DFT results

crystal & symmetry & case & theory & remark & result \\
\hline
CaEuFe4Si4 & Cmmm & -3% biaxial strain in the (010) plane & PBEsol & doubtful: the average over energy may be far from the value at the Fermi level itself, and can even change the other way & density of states within about 0.2 eV of the Fermi level 1.243 states/eV per atom \\
CuAg$_9$ & #47 & - & rev-vdW-DF2 & doubtful: it includes the strain energy of another functional's geometry & energy of formation 0.03 eV per atom \\